First-principles data

Formula & Space group & Method & Remark & Mean electron effective mass [m_e] \\
\hline
cubic TlPtHfLi & F$\bar{4}$3m, No. 216 & DFT-PBEsol & - & 1.30 \\
Mg2Ga2Se5 & P-3m1 & rev-vdW-DF2 & - & 0.10 \\
hexagonal Ba$_2$Li$_2$SbAs & P$\bar{6}$m2, No. 187 & DFT-PBEsol & - & 0.35 \\
trigonal PbNa$_2$S$_2$ & P$\bar{3}$m1, No. 164 & DFT-PBEsol & - & 0.31 \\
triclinic Ga$_2$CaS$_3$Se & P1, No. 1 & r2SCAN+rVV10 & - & 0.35 \\
cubic PdNa$_2$H$_6$ & Fm$\bar{3}$m, No. 225 & r2SCAN+D3(BJ) & - & 0.42 \\
In2Al5P3As4 & R3m & vdW-DF3-opt2 & - & 0.35 \\
monoclinic TaZnLaCaO$_6$ & Cm, No. 8 & HISS+SOC & - & 1.61 \\
triclinic PbSnBeMgP$_2$As$_2$ & P1, No. 1 & DFT-HSE06 & doubtful & 0.18 \\
rhombohedral GaZn$_3$ScO$_6$ & R3m, No. 160 & r2SCAN+D3(BJ) & - & 0.32 \\
tetragonal InCuMg$_2$S$_4$ & I$\bar{4}$2m, No. 121 & DFT-PBEsol & - & 0.18 \\
rhombohedral In$_4$ZnAs$_4$S & R3m, No. 160 & DFT-HSE06 & - & 0.05 \\
tetragonal Al$_7$NP$_6$ & I$\bar{4}$m2, No. 119 & r2SCAN+rVV10 & doubtful & 0.42 \\
Mg3ZnSeTe3 & Cm & DFT-PBEsol & - & 0.15 \\
cubic ScLiC & F$\bar{4}$3m, No. 216 & SCAN & - & 0.79 \\
orthorhombic InAl$_4$NAs$_4$ & Imm2, No. 44 & DFT-r2SCAN & - & 0.13 \\
monoclinic InKCs$_2$Br$_4$ & P2/m, No. 10 & DFT-PBEsol & - & 0.56 \\
orthorhombic CdCa$_2$Se$_3$ & Immm, No. 71 & vdW-DF3-opt2 & doubtful: the gap is so narrow that the bands may be inverted & 0.22 \\
orthorhombic InRb$_3$I$_4$ & Cmmm, No. 65 & DFT-r2SCAN & - & 0.55 \\
trigonal O$_{8}$P$_{2}$SrTi & P-3, #147 & HISS+SOC & - & 2.13 \\
rhombohedral AuScO$_2$ & R$\bar{3}$m, No. 166 & DFT-r2SCAN & doubtful: two programs disagree under PBEsol & 0.63 \\
AuAlS2 & R-3m & MS-PBEl & - & 0.32 \\
monoclinic Sc$_2$Se$_3$ & C2/m, No. 12 & DFT-PBEsol & doubtful & 0.58 \\
BaHfAs2O8 & P-3 & rMS-RPBEl & - & 0.54 \\